DFT results

Calculations on YTi2Al4 (space group I4/mmm, No. 139) with HSE06 hybrid DFT yield a calculated band gap of 0.00 eV.

Calculations on In3AlP3As (space group Amm2, No. 38) ((010) biaxial strain, ε = +1.2%) with r2SCAN meta-GGA yield a calculated band gap of 1.17 eV.

With HSE06 hybrid DFT, we obtain for BaCo2C2 (space group I4/mmm, No. 139) an electronic density of states near the Fermi level (within about 0.2 eV) of 0.148 states/eV per atom, a Hill-averaged shear modulus G_H of 87.97 GPa, an E_Hill of 218.8 GPa, an elastic stiffness constant C11 of 324.4 GPa, an elastic stiffness constant C12 of 107.7 GPa and an elastic stiffness constant C13 of 57.52 GPa.

Calculations on BaSr3Mg2As4 (space group Cm) (+1.5% uniaxial strain along [001]) with r2SCAN meta-GGA yield a V/N of 30.1 Å^3/atom.